Simulation summary

the reaction Rh(acac)(CO)2* + O* → Rh(acac)(CO)* + CO2* on Rh(100) (acac: acetylacetonate) was studied in rev-vdW-DF2, where its Rh-C distance in the transition state (breaking bond) equals 2.23 Å, its C-O distance in the transition state (forming bond) equals 1.75 Å, its magnitude of the transition state's imaginary frequency (rigid slab) equals 421 cm-1, its net Bader charge on the adsorbate in the transition state equals -0.89 e and its zero-point correction to the forward barrier equals 0.01 eV.